Ta-Ir compound TaIr in Pmma, (001) surface plane, film thickness 4.8 Å by r2SCAN+SOC (remark: doubtful: it includes the strain energy of another functional's geometry) → surface energy 2.21 J/m²
delafossite cuprous aluminate in R-3m, Be incorporated on the Al sublattice (Be_Al), sublattice concentration 1/7 by PET-OMat-S+D3(BJ) (machine-learned potential) → substitution energy 2.50 eV
Ti3InO in Cmcm, neutral Ti vacancy (15-fold site), 30-atom cell by r2SCAN meta-GGA → density of states within about 0.4 eV of the Fermi level 0.619 states/eV per atom
Y3AgIn5 in P31m, neutral In vacancy (9-fold site), 27-atom cell by HSE06 hybrid DFT → density of states within about 0.4 eV of the Fermi level 0.376 states/eV per atom
ordered In₀.₅Ga₀.₅As₀.₅Sb₀.₅ in P4mm, Se incorporated on the As sublattice (Se_As), sublattice concentration 1/8 by GGA-PBEsol → density of states within about 0.4 eV of the Fermi level 0.393 states/eV per atom
SrSbS2I in P21/m, (010) surface, 15.7 Å film by HISS (remark: doubtful: it includes the strain energy of another functional's geometry) → surface energy 0.15 J/m²
La-Co compound LaCo in P6₃/mmc by r2SCAN meta-GGA → density of states within about 0.4 eV of the Fermi level 0.600 states/eV per atom, spin polarisation near the Fermi level 11.38 %, largest spin moment on one atom 1.063 μB
iridium indium bismuth oxide (IrIn₂BiO₈) in Cmmm, (010) surface plane, film thickness 10.4 Å by r2SCAN meta-GGA (remark: not the ground state) → electron affinity 6.34 eV
vanadium(III) oxyfluoride in P4₁2₁2, (001) surface plane, film thickness 4.6 Å by r2SCAN meta-GGA → electron affinity 3.42 eV
Co-Cu-Au-In compound CoCu₃Au₄In₄ in P2/m by GGA-PBEsol → volume 18.4 Å³ per atom
Zr₄Co₇Ge₃Si₃ in R3m by r2SCAN+rVV10 → density of states within about 0.4 eV of the Fermi level 0.497 states/eV per atom
Sr-Sc-Pt-Zn compound SrScPt₂Zn in I-4m2, (100) surface plane, film thickness 8.3 Å by GGA-PBEsol → density of states within about 0.2 eV of the Fermi level 0.448 states/eV per atom
Zr-Nb-Mo-Ir compound ZrNbMoIr in F-43m, Sn incorporated on the Nb sublattice (Sn_Nb), 25% Sn doping by r2SCAN meta-GGA → lattice constant a 6.505 Å, mean distance from the doped site to its 8 nearest neighbours 2.854 Å, change in volume per atom 0.890 %
Co-Pt compound CoPt₅ in P-62m, Al incorporated on the Pt sublattice (Al_Pt) (next to 2 Co and 10 Pt), sublattice concentration 1/30 by r2SCAN meta-GGA → lattice constant a 4.752 Å, lattice constant c 4.541 Å, mean distance from the doped site to its 12 nearest neighbours 2.718 Å, change in volume per atom -0.365 %
Gd-Cu-In compound GdCu₄In in F-43m, Ca incorporated on the Gd sublattice (Ca_Gd), sublattice concentration 1/4 by PBEsol+SOC (remark: doubtful) → net spin moment of the cell 20.95 μB, largest spin moment on one atom 6.743 μB, largest orbital moment on one atom, in size 0.049 μB
ScRh3B2 in P6/mmm, neutral B vacancy, 36-atom cell by GGA-PBEsol → density of states within about 0.4 eV of the Fermi level 0.434 states/eV per atom